First-principles data

We ran rev-vdW-DF2 on the (001) facet of SrAuP (space group P213) (13.1 Å thick film) and found that its ionization potential (IP) is 3.91 eV.

We ran GAM on a thin film exposing the (010) face of MgCdZnTe3 (around 9 Å in thickness, indices relative to the ordered structure's axes, outermost Te exchanged for Se) and found that its ionization potential (IP) is 5.50 eV.

We ran HSE12s on the (001) facet of MgB4 (space group Pnma) (7.4 Å thick film) and found that its ionization potential (IP) is 3.69 eV.

When the (100) facet of FrAuSe (space group Cmcm) (7.3 Å thick film) is calculated with r2SCAN+D4, the ionization potential (IP) is 4.18 eV.

We ran HISS on the (010) surface of Sn2Ge3Te5 (space group Cm) (6.4 Å film) and found that its ionization potential (IP) is 4.84 eV.

We ran HISS+SOC on the (100) facet of Sr3As2 (space group Immm) (9.1 Å thick film) and found that its ionization potential (IP) is 3.03 eV.

We ran r2SCAN meta-GGA on the (11-20) surface of ZnMoN2 (space group P63mc) (7.2 Å film) and found that its ionization potential (IP) is 3.99 eV.

When the (001) facet of valentinite (Sb2O3) (10.8 Å thick film) is calculated with r2SCAN+D3(BJ), the ionization potential (IP) is 5.37 eV.

We ran PBEsol+D3 on the (110) facet of LiCN (space group Pnma) (10.1 Å thick film) and found that its ionization potential (IP) is 7.27 eV.

We ran r2SCAN meta-GGA on Al-site Pb in a sheet of AlCl3 (1 of 8 replaced) and found that its ionization potential (IP) is 7.03 eV.

We ran DFT (PBEsol) on the (010) facet of AuAlS2 (space group P2/c) (7.1 Å thick film) and found that its ionization potential (IP) is 5.29 eV.

When the (11-20) facet of MgPbSSe (space group P-6m2) (10.0 Å thick film) is calculated with r2SCAN meta-GGA, the ionization potential (IP) is 5.33 eV.

We ran r2SCAN meta-GGA on the (010) surface of InAlSe2 (space group Cc) (13.0 Å film) and found that its ionization potential (IP) is 5.17 eV.

We ran PBEsol+D3(BJ) on the (110) facet of ordered HgS0.5Se0.5 (space group I-42d) (10.6 Å thick film) and found that its ionization potential (IP) is 5.40 eV.

When an atomically thin sheet of ordered MoS1.2Se0.8 (space group Cm) (thickness 1 layer) is calculated with r2SCAN+D3(BJ), the ionization potential (IP) is 5.88 eV.

We ran DFT (PBEsol) on the (11-20) facet of HgZn3STe3 (space group P3m1) (10.6 Å thick film) and found that its ionization potential (IP) is 5.07 eV.